Computed values

crystal	space group	theory	remark	alloy formation enthalpy from the R3̄m parent compounds ScInN₂ and ScGaN₂ [meV per atom]
Sc₃In₂GaN₆	C2/m	r²SCAN	doubtful: it includes the strain energy of another functional's geometry	22.18